GAM predicts that Hf substituting for Lu in M'-LuTaO4 (P2/c) (1 in 4) (remark: doubtful: it includes the strain energy of another functional's geometry) has an energy of substitution of 2.5 eV.